Relaxed structures from a DFT study of C on Ge's site next to C on Ge's site in Ge (Fd-3m)

They can include metastable forms and reference structures, such as a clean host or a free molecule. Learned potentials proposed many of the starting structures, and made any amorphous part.

A periodic cell (C2Ge214, charge -1, net moment 1 μB), relaxed in HSE06:
216
Lattice="-16.9712 0.0001 0 -0.0001 16.9732 0 0 0 -16.9735" pbc="T T T"
Ge -16.433 11.854 -16.584
Ge -16.268 0.703 -16.274
Ge -10.606 0.708 -16.27
Ge -4.943 0.698 -16.268
Ge -7.773 3.541 -16.259
Ge -2.128 3.544 -16.26
Ge -13.479 3.581 -16.268
Ge -10.616 6.372 -16.268
Ge -16.376 6.473 -16.273
Ge -13.451 9.198 -16.271
Ge -7.77 9.188 -16.26
Ge -4.842 11.911 -16.273
Ge -10.611 12.018 -16.274
Ge -13.446 14.841 -16.29
Ge -7.734 14.808 -16.268
Ge -2.117 14.836 -16.271
Ge -4.942 6.372 -16.233
C -2.44 8.875 -15.948
Ge -0.992 7.914 -14.987
Ge -3.401 10.324 -14.987
Ge -14.966 10.614 -14.979
Ge -0.701 13.321 -14.979
Ge -12.048 2.135 -14.866
Ge -6.371 2.104 -14.853
Ge -0.71 2.121 -14.858
Ge -9.21 4.943 -14.853
Ge -14.921 5.024 -14.87
Ge -12.032 7.787 -14.86
Ge -9.193 10.605 -14.858
Ge -12.038 13.431 -14.869
Ge -6.29 13.366 -14.87
Ge -14.856 16.249 -14.869
Ge -9.18 16.24 -14.866
Ge -3.528 16.255 -14.86
Ge -3.559 4.93 -14.828
Ge -6.384 7.756 -14.828
Ge -13.45 0.702 -13.451
Ge -16.376 9.201 -13.545
Ge -2.115 11.911 -13.545
Ge -13.511 12.006 -13.516
Ge -16.281 14.776 -13.516
Ge -10.613 14.837 -13.451
Ge -7.784 0.688 -13.438
Ge -2.12 0.698 -13.444
Ge -10.626 3.531 -13.438
Ge -4.964 3.509 -13.423
Ge -16.276 3.552 -13.45
Ge -13.456 6.377 -13.45
Ge -7.806 6.35 -13.423
Ge -2.155 6.372 -13.445
Ge -10.616 9.195 -13.444
Ge -4.942 9.161 -13.445
Ge -7.763 12.011 -13.45
Ge -4.938 14.831 -13.45
Ge -14.921 7.797 -12.097
Ge -12.066 10.613 -12.07
Ge -3.518 13.366 -12.097
Ge -0.702 16.221 -12.07
Ge -14.859 2.128 -12.039
Ge -9.198 2.116 -12.027
Ge -3.535 2.104 -12.016
Ge -6.373 4.942 -12.014
Ge -12.042 4.956 -12.029
Ge -0.72 4.963 -12.036
Ge -9.21 7.78 -12.016
Ge -3.559 7.756 -12.003
Ge -6.351 10.596 -12.036
Ge -0.711 10.605 -12.033
Ge -14.859 13.428 -12.049
Ge -9.186 13.428 -12.039
Ge -6.359 16.246 -12.029
Ge -12.021 16.266 -12.039
Ge -13.479 9.195 -10.653
Ge -2.12 14.808 -10.653
Ge -16.274 0.696 -10.638
Ge -10.611 0.704 -10.612
Ge -4.949 0.688 -10.603
Ge -13.448 3.538 -10.61
Ge -7.786 3.529 -10.601
Ge -2.129 3.541 -10.614
Ge -16.276 6.377 -10.625
Ge -10.626 6.366 -10.603
Ge -4.965 6.35 -10.582
Ge -7.773 9.187 -10.614
Ge -2.128 9.188 -10.617
Ge -16.267 12.02 -10.619
Ge -10.619 12.013 -10.638
Ge -4.938 12.011 -10.625
Ge -13.439 14.848 -10.632
Ge -7.777 14.839 -10.61
Ge -12.023 2.126 -9.199
Ge -6.36 2.116 -9.189
Ge -0.706 2.128 -9.2
Ge -3.535 4.943 -9.177
Ge -14.859 4.967 -9.201
Ge -9.198 4.955 -9.189
Ge -12.048 7.793 -9.207
Ge -6.371 7.78 -9.177
Ge -0.71 7.785 -9.194
Ge -14.855 10.609 -9.202
Ge -9.187 10.61 -9.2
Ge -3.53 10.605 -9.194
Ge -12.015 13.438 -9.215
Ge -6.348 13.428 -9.201
Ge -0.706 13.432 -9.202
Ge -3.522 16.24 -9.207
Ge -14.849 16.272 -9.214
Ge -9.188 16.264 -9.199
Ge -13.438 0.714 -7.786
Ge -7.775 0.704 -7.776
Ge -2.117 0.708 -7.781
Ge -10.611 3.539 -7.776
Ge -4.949 3.531 -7.761
Ge -16.274 3.566 -7.768
Ge -13.45 6.378 -7.774
Ge -7.784 6.366 -7.761
Ge -2.12 6.372 -7.771
Ge -16.268 9.202 -7.776
Ge -10.606 9.198 -7.781
Ge -4.943 9.195 -7.771
Ge -13.427 12.027 -7.796
Ge -7.749 12.013 -7.768
Ge -2.114 12.018 -7.776
Ge -10.601 14.849 -7.786
Ge -4.937 14.837 -7.774
Ge -16.26 14.86 -7.796
Ge -14.848 2.142 -6.371
Ge -9.188 2.126 -6.364
Ge -12.021 4.966 -6.366
Ge -3.528 7.787 -6.355
Ge -12.021 10.617 -6.366
Ge -14.838 13.448 -6.387
Ge -9.173 13.438 -6.371
Ge -12.014 16.273 -6.372
Ge -6.348 16.266 -6.366
Ge -0.698 16.267 -6.366
Ge -3.522 2.134 -6.339
Ge -6.359 4.956 -6.345
Ge -0.702 4.998 -6.321
Ge -14.856 7.796 -6.348
Ge -9.18 7.793 -6.339
Ge -6.317 10.613 -6.321
Ge -0.697 10.619 -6.349
Ge -3.519 13.431 -6.348
Ge -16.26 0.724 -4.959
Ge -16.238 12.049 -4.956
Ge -10.59 12.027 -4.959
Ge -13.427 14.86 -4.96
Ge -10.601 0.714 -4.949
Ge -4.937 0.702 -4.936
Ge -7.777 3.537 -4.938
Ge -13.439 3.56 -4.947
Ge -2.12 3.581 -4.908
Ge -16.281 6.443 -4.875
Ge -10.613 6.378 -4.936
Ge -4.938 6.377 -4.93
Ge -13.446 9.218 -4.941
Ge -7.734 9.195 -4.908
Ge -2.117 9.198 -4.935
Ge -4.872 12.006 -4.875
Ge -7.755 14.848 -4.947
Ge -2.098 14.841 -4.941
Ge -12.015 2.142 -3.538
Ge -6.348 2.128 -3.528
Ge -0.706 2.129 -3.531
Ge -14.859 4.976 -3.527
Ge -9.186 4.967 -3.528
Ge -3.518 5.024 -3.465
Ge -12.038 7.796 -3.53
Ge -6.29 7.797 -3.465
Ge -14.87 10.621 -3.517
Ge -9.185 10.609 -3.531
Ge -11.999 13.448 -3.548
Ge -6.339 13.428 -3.527
Ge -0.694 13.417 -3.517
Ge -3.519 16.249 -3.53
Ge -14.839 16.288 -3.548
Ge -9.173 16.272 -3.538
Ge -0.701 7.906 -3.42
Ge -3.409 10.614 -3.42
Ge -13.427 0.724 -2.126
Ge -7.749 0.696 -2.112
Ge -2.113 0.703 -2.118
Ge -16.267 3.547 -2.119
Ge -10.619 3.566 -2.112
Ge -4.938 3.552 -2.11
Ge -13.511 6.443 -2.105
Ge -7.763 6.377 -2.11
Ge -10.611 9.202 -2.118
Ge -13.431 12.049 -2.148
Ge -7.768 12.02 -2.119
Ge -4.872 14.776 -2.105
Ge -16.238 14.857 -2.148
Ge -10.59 14.86 -2.126
Ge -2.115 6.473 -2.01
Ge -4.842 9.201 -2.01
Ge -16.433 9.511 -1.953
Ge -1.804 11.854 -1.953
C -0.479 10.836 -0.935
Ge -14.855 2.129 -0.709
Ge -9.187 2.128 -0.709
Ge -3.53 2.121 -0.704
Ge -12.066 4.998 -0.712
Ge -6.351 4.963 -0.695
Ge -0.711 4.961 -0.704
Ge -9.193 7.786 -0.704
Ge -14.966 7.906 -0.714
Ge -12.038 10.619 -0.718
Ge -6.354 10.605 -0.704
Ge -3.409 13.321 -0.714
Ge -14.87 13.417 -0.72
Ge -9.185 13.432 -0.709
Ge -6.317 16.221 -0.712
Ge -0.697 16.249 -0.718
Ge -12.021 16.267 -0.716
Ge -3.401 7.914 -0.423

A periodic cell (C2Ge214, charge -2), relaxed in HSE06:
216
Lattice="-16.9712 0.0001 0 -0.0001 16.9732 0 0 0 -16.9735" pbc="T T T"
Ge -4.902 0.664 -16.392
Ge -10.596 0.705 -16.272
Ge -13.444 3.527 -16.27
Ge -7.772 3.52 -16.282
Ge -2.102 3.564 -16.273
Ge -16.252 6.39 -16.254
Ge -10.603 6.354 -16.27
Ge -4.949 6.364 -16.278
Ge -13.424 9.197 -16.265
Ge -7.774 9.195 -16.275
Ge -2.123 9.201 -16.268
Ge -16.265 12.003 -16.267
Ge -10.588 12.032 -16.274
Ge -4.934 12.04 -16.291
Ge -2.193 14.739 -16.259
Ge -13.426 14.844 -16.268
Ge -7.74 14.883 -16.301
Ge -16.228 0.678 -16.23
Ge -12.019 2.114 -14.858
Ge -6.304 2.1 -14.922
Ge -0.715 2.105 -14.863
Ge -14.851 4.948 -14.853
Ge -9.181 4.939 -14.858
Ge -3.54 4.955 -14.851
Ge -12.015 7.772 -14.853
Ge -6.363 7.779 -14.857
Ge -9.185 10.609 -14.854
Ge -3.544 10.616 -14.86
Ge -12.008 13.434 -14.851
Ge -6.364 13.439 -14.875
Ge -9.174 16.258 -14.868
Ge -3.524 16.267 -14.882
Ge -0.71 7.791 -14.846
Ge -14.844 10.604 -14.846
Ge -0.702 13.413 -14.84
Ge -14.816 16.249 -14.818
Ge -7.746 0.706 -13.472
Ge -4.947 3.521 -13.452
Ge -4.95 14.856 -13.459
Ge -13.414 0.705 -13.416
Ge -2.125 0.696 -13.439
Ge -16.268 3.527 -13.446
Ge -10.603 3.53 -13.442
Ge -13.433 6.36 -13.435
Ge -7.775 6.36 -13.441
Ge -2.118 6.366 -13.434
Ge -16.263 9.197 -13.426
Ge -10.603 9.194 -13.44
Ge -4.947 9.195 -13.441
Ge -13.432 12.026 -13.433
Ge -7.769 12.029 -13.443
Ge -2.126 12.011 -13.426
Ge -16.266 14.844 -13.428
Ge -10.594 14.857 -13.438
Ge -14.855 2.114 -12.02
Ge -9.177 2.113 -12.038
Ge -3.54 2.112 -12.022
Ge -12.019 4.943 -12.021
Ge -6.362 4.939 -12.029
Ge -0.712 4.939 -12.023
Ge -14.85 7.772 -12.017
Ge -9.19 7.777 -12.025
Ge -3.538 7.78 -12.02
Ge -12.019 10.606 -12.02
Ge -6.36 10.613 -12.024
Ge -0.706 10.608 -12.006
Ge -14.848 13.434 -12.01
Ge -9.186 13.438 -12.021
Ge -3.535 13.449 -12.027
Ge -12.004 16.26 -12.005
Ge -6.356 16.266 -12.028
Ge -0.711 16.261 -12.015
Ge -16.27 0.705 -10.598
Ge -10.591 0.703 -10.592
Ge -4.947 0.698 -10.596
Ge -13.44 3.53 -10.605
Ge -7.776 3.526 -10.61
Ge -2.124 3.526 -10.604
Ge -16.268 6.354 -10.604
Ge -10.606 6.363 -10.608
Ge -4.949 6.357 -10.611
Ge -13.438 9.194 -10.604
Ge -7.777 9.197 -10.611
Ge -2.129 9.197 -10.595
Ge -16.272 12.032 -10.589
Ge -10.605 12.025 -10.606
Ge -4.951 12.034 -10.607
Ge -13.437 14.857 -10.595
Ge -7.772 14.853 -10.604
Ge -2.131 14.857 -10.592
Ge -12.037 2.113 -9.179
Ge -6.369 2.116 -9.185
Ge -0.73 2.1 -9.178
Ge -14.856 4.939 -9.183
Ge -9.194 4.945 -9.196
Ge -3.547 4.936 -9.189
Ge -12.023 7.777 -9.191
Ge -6.364 7.778 -9.198
Ge -0.711 7.773 -9.19
Ge -14.852 10.609 -9.187
Ge -9.19 10.611 -9.191
Ge -3.53 10.634 -9.182
Ge -12.02 13.438 -9.187
Ge -0.713 13.447 -9.17
Ge -6.351 13.453 -9.179
Ge -14.866 16.259 -9.176
Ge -9.169 16.272 -9.171
Ge -3.541 16.264 -9.16
Ge -16.28 3.52 -7.773
Ge -10.608 3.526 -7.778
Ge -4.942 3.512 -7.765
Ge -13.439 6.36 -7.776
Ge -7.78 6.364 -7.781
Ge -2.134 6.36 -7.779
Ge -16.273 9.195 -7.775
Ge -10.609 9.197 -7.778
Ge -4.957 9.209 -7.789
Ge -13.441 12.029 -7.77
Ge -7.778 12.031 -7.779
Ge -10.602 14.853 -7.773
Ge -13.47 0.706 -7.747
Ge -7.735 0.682 -7.736
Ge -2.131 0.706 -7.731
Ge -2.147 12.063 -7.74
Ge -4.952 14.849 -7.731
Ge -16.299 14.883 -7.741
Ge -9.184 2.116 -6.37
Ge -12.028 4.939 -6.363
Ge -6.373 4.938 -6.374
Ge -0.718 4.941 -6.36
Ge -14.854 7.779 -6.364
Ge -9.197 7.778 -6.365
Ge -3.541 7.796 -6.375
Ge -12.022 10.613 -6.36
Ge -6.358 10.624 -6.359
Ge -0.712 10.622 -6.368
Ge -14.873 13.439 -6.365
Ge -9.177 13.453 -6.352
Ge -12.026 16.266 -6.357
Ge -3.655 2.013 -6.309
Ge -14.92 2.1 -6.305
Ge -3.481 13.52 -6.275
Ge -0.837 16.169 -6.281
Ge -6.272 16.325 -6.272
Ge -2.229 3.543 -5.018
Ge -16.276 6.365 -4.95
Ge -4.974 6.39 -4.975
Ge -7.788 9.209 -4.957
Ge -2.133 9.211 -4.953
Ge -10.606 12.034 -4.952
Ge -4.958 12.063 -4.958
Ge -7.73 14.849 -4.953
Ge -13.457 14.856 -4.951
Ge -16.39 0.664 -4.902
Ge -10.594 0.698 -4.948
Ge -13.45 3.521 -4.948
Ge -7.763 3.512 -4.943
Ge -10.609 6.357 -4.949
Ge -13.439 9.195 -4.947
Ge -16.289 12.041 -4.934
Ge -4.663 0.406 -4.664
Ge -2.441 15.126 -4.658
Ge -6.307 2.014 -3.655
Ge -3.561 4.987 -3.561
Ge -0.827 13.487 -3.643
Ge -12.02 2.112 -3.54
Ge -0.799 2.236 -3.519
Ge -9.188 4.936 -3.547
Ge -14.849 4.956 -3.54
Ge -12.019 7.78 -3.539
Ge -6.374 7.795 -3.542
Ge -0.714 7.792 -3.543
Ge -14.858 10.616 -3.544
Ge -9.18 10.634 -3.53
Ge -3.543 10.637 -3.544
Ge -12.025 13.449 -3.536
Ge -6.274 13.52 -3.482
Ge -14.88 16.267 -3.524
Ge -9.159 16.264 -3.542
Ge -4.657 15.125 -2.44
Ge -5.017 3.543 -2.229
Ge -16.257 14.739 -2.193
Ge -13.437 0.696 -2.126
Ge -7.729 0.706 -2.131
C -2.061 1.435 -2.06
Ge -10.602 3.526 -2.125
Ge -16.271 3.565 -2.102
Ge -13.432 6.366 -2.118
Ge -7.778 6.36 -2.134
Ge -2.132 6.378 -2.132
Ge -16.266 9.201 -2.123
Ge -10.594 9.197 -2.129
Ge -4.952 9.211 -2.133
Ge -13.424 12.011 -2.127
Ge -7.739 12.064 -2.147
Ge -2.125 12.052 -2.125
Ge -10.59 14.858 -2.132
C -1.6 0.363 -1.599
Ge -3.518 2.236 -0.799
Ge -3.643 13.486 -0.827
Ge -6.28 16.169 -0.837
Ge -14.861 2.105 -0.715
Ge -9.176 2.1 -0.73
Ge -12.021 4.939 -0.712
Ge -6.359 4.941 -0.718
Ge -0.699 4.995 -0.7
Ge -14.844 7.791 -0.71
Ge -9.188 7.773 -0.711
Ge -3.543 7.792 -0.714
Ge -12.004 10.608 -0.707
Ge -6.367 10.622 -0.712
Ge -0.723 10.616 -0.723
Ge -14.838 13.413 -0.703
Ge -9.169 13.447 -0.714
Ge -12.013 16.261 -0.711
Ge -0.584 16.065 -0.584

A periodic cell (C2Ge214, charge -3), relaxed in HSE06:
216
Lattice="-16.9712 0.0001 0 -0.0001 16.9732 0 0 0 -16.9735" pbc="T T T"
Ge -16.418 11.868 -16.6
Ge -16.27 0.705 -16.274
Ge -10.607 0.707 -16.268
Ge -4.942 0.697 -16.266
Ge -7.784 3.531 -16.258
Ge -13.484 3.584 -16.263
Ge -2.131 3.555 -16.257
Ge -10.617 6.372 -16.266
Ge -4.942 6.372 -16.261
Ge -16.392 6.491 -16.26
Ge -13.457 9.199 -16.272
Ge -7.76 9.184 -16.257
Ge -4.824 11.895 -16.26
Ge -10.61 12.017 -16.273
Ge -7.73 14.803 -16.263
Ge -2.116 14.83 -16.272
Ge -13.436 14.852 -16.289
C -2.446 8.869 -15.942
Ge -1.041 7.933 -15.006
Ge -3.381 10.275 -15.006
Ge -14.976 10.615 -14.98
Ge -0.7 13.312 -14.98
Ge -12.049 2.136 -14.866
Ge -0.714 2.125 -14.859
Ge -14.933 5.029 -14.872
Ge -12.037 7.787 -14.86
Ge -9.19 10.602 -14.859
Ge -12.037 13.431 -14.868
Ge -6.286 13.354 -14.872
Ge -9.178 16.238 -14.866
Ge -14.855 16.251 -14.868
Ge -3.528 16.25 -14.86
Ge -6.371 2.104 -14.85
Ge -9.21 4.944 -14.85
Ge -3.561 4.949 -14.827
Ge -6.365 7.754 -14.827
Ge -16.392 9.187 -13.563
Ge -2.128 11.895 -13.564
Ge -13.513 12.003 -13.521
Ge -16.283 14.774 -13.521
Ge -13.45 0.703 -13.45
Ge -7.782 0.686 -13.437
Ge -2.121 0.697 -13.445
Ge -10.628 3.532 -13.437
Ge -4.959 3.515 -13.428
Ge -16.279 3.552 -13.444
Ge -13.464 6.377 -13.449
Ge -7.8 6.356 -13.428
Ge -2.128 6.373 -13.445
Ge -10.617 9.194 -13.445
Ge -4.942 9.187 -13.445
Ge -7.763 12.007 -13.444
Ge -10.611 14.837 -13.449
Ge -4.938 14.823 -13.449
Ge -14.933 7.799 -12.101
Ge -12.069 10.612 -12.072
Ge -14.861 13.426 -12.052
Ge -3.516 13.354 -12.101
Ge -0.704 16.218 -12.072
Ge -14.861 2.126 -12.038
Ge -9.198 2.116 -12.027
Ge -3.538 2.104 -12.017
Ge -6.372 4.943 -12.016
Ge -12.047 4.956 -12.029
Ge -0.73 4.951 -12.024
Ge -9.21 7.777 -12.017
Ge -3.561 7.754 -12.021
Ge -6.364 10.585 -12.023
Ge -0.712 10.603 -12.045
Ge -9.188 13.426 -12.038
Ge -6.358 16.241 -12.029
Ge -12.022 16.266 -12.04
Ge -13.484 9.191 -10.657
Ge -2.125 14.803 -10.657
Ge -16.278 0.693 -10.637
Ge -10.611 0.703 -10.612
Ge -4.95 0.686 -10.605
Ge -13.452 3.537 -10.609
Ge -7.784 3.53 -10.603
Ge -2.13 3.531 -10.604
Ge -16.279 6.371 -10.624
Ge -10.628 6.365 -10.605
Ge -4.959 6.356 -10.587
Ge -7.784 9.185 -10.604
Ge -2.131 9.184 -10.627
Ge -16.271 12.016 -10.625
Ge -10.621 12.009 -10.637
Ge -4.944 12.007 -10.625
Ge -13.441 14.846 -10.634
Ge -7.778 14.835 -10.609
Ge -12.024 2.126 -9.199
Ge -6.36 2.116 -9.189
Ge -0.708 2.122 -9.195
Ge -3.538 4.944 -9.177
Ge -14.862 4.966 -9.199
Ge -9.198 4.955 -9.189
Ge -12.049 7.793 -9.209
Ge -6.371 7.777 -9.177
Ge -0.714 7.786 -9.197
Ge -14.857 10.609 -9.204
Ge -9.192 10.607 -9.195
Ge -3.529 10.602 -9.197
Ge -12.017 13.438 -9.216
Ge -6.349 13.425 -9.199
Ge -0.707 13.43 -9.204
Ge -3.522 16.238 -9.209
Ge -14.849 16.27 -9.216
Ge -9.188 16.263 -9.199
Ge -13.44 0.713 -7.785
Ge -7.775 0.703 -7.776
Ge -2.12 0.707 -7.779
Ge -10.611 3.54 -7.776
Ge -4.95 3.532 -7.759
Ge -16.278 3.565 -7.766
Ge -13.45 6.377 -7.776
Ge -7.782 6.365 -7.759
Ge -2.122 6.372 -7.77
Ge -16.27 9.201 -7.777
Ge -10.607 9.195 -7.78
Ge -4.943 9.194 -7.77
Ge -13.428 12.025 -7.798
Ge -7.75 12.009 -7.766
Ge -2.114 12.017 -7.777
Ge -10.601 14.848 -7.785
Ge -4.938 14.837 -7.776
Ge -16.262 14.859 -7.797
Ge -14.849 2.143 -6.37
Ge -9.188 2.126 -6.362
Ge -12.022 4.967 -6.365
Ge -12.016 10.617 -6.371
Ge -14.84 13.447 -6.388
Ge -9.171 13.438 -6.37
Ge -3.52 13.431 -6.35
Ge -12.015 16.272 -6.372
Ge -6.348 16.266 -6.365
Ge -0.698 16.271 -6.37
Ge -3.522 2.136 -6.337
Ge -6.358 4.956 -6.34
Ge -0.704 5 -6.317
Ge -14.855 7.795 -6.35
Ge -9.178 7.793 -6.337
Ge -3.528 7.787 -6.349
Ge -6.315 10.612 -6.317
Ge -0.697 10.618 -6.347
Ge -16.262 0.725 -4.958
Ge -13.436 9.217 -4.951
Ge -16.238 12.049 -4.953
Ge -10.589 12.025 -4.958
Ge -13.428 14.859 -4.959
Ge -2.099 14.851 -4.951
Ge -10.601 0.713 -4.947
Ge -4.938 0.703 -4.936
Ge -7.778 3.537 -4.935
Ge -13.441 3.562 -4.945
Ge -2.124 3.584 -4.902
Ge -16.283 6.449 -4.873
Ge -10.611 6.377 -4.936
Ge -4.938 6.377 -4.922
Ge -7.73 9.191 -4.902
Ge -2.116 9.199 -4.929
Ge -4.866 12.003 -4.873
Ge -7.753 14.846 -4.945
Ge -12.017 2.143 -3.537
Ge -6.349 2.126 -3.525
Ge -0.706 2.132 -3.529
Ge -14.861 4.979 -3.525
Ge -9.188 4.966 -3.525
Ge -3.516 5.029 -3.453
Ge -12.037 7.795 -3.531
Ge -6.286 7.799 -3.453
Ge -14.857 10.615 -3.529
Ge -9.183 10.609 -3.529
Ge -11.999 13.447 -3.546
Ge -6.335 13.426 -3.525
Ge -0.7 13.43 -3.529
Ge -14.84 16.288 -3.546
Ge -9.171 16.27 -3.537
Ge -3.52 16.251 -3.531
Ge -0.7 7.907 -3.411
Ge -3.408 10.615 -3.411
Ge -13.428 0.725 -2.124
Ge -7.75 0.693 -2.109
Ge -2.114 0.705 -2.116
Ge -16.271 3.553 -2.115
Ge -10.621 3.565 -2.108
Ge -4.944 3.552 -2.107
Ge -13.513 6.449 -2.102
Ge -7.763 6.371 -2.107
Ge -10.61 9.201 -2.116
Ge -13.433 12.049 -2.148
Ge -7.762 12.016 -2.115
Ge -4.866 14.774 -2.102
Ge -16.238 14.854 -2.148
Ge -10.589 14.859 -2.124
Ge -2.128 6.491 -1.994
Ge -4.824 9.188 -1.994
Ge -16.418 9.527 -1.968
Ge -1.788 11.869 -1.968
C -0.384 10.932 -1.031
Ge -14.857 2.132 -0.708
Ge -9.192 2.122 -0.707
Ge -3.529 2.125 -0.701
Ge -12.069 5 -0.711
Ge -6.364 4.95 -0.685
Ge -0.712 4.973 -0.703
Ge -9.19 7.786 -0.701
Ge -14.976 7.907 -0.714
Ge -12.04 10.618 -0.717
Ge -6.342 10.603 -0.703
Ge -3.408 13.312 -0.715
Ge -14.857 13.43 -0.714
Ge -9.183 13.43 -0.708
Ge -6.315 16.218 -0.711
Ge -0.697 16.248 -0.717
Ge -12.016 16.271 -0.716
Ge -3.381 7.934 -0.374
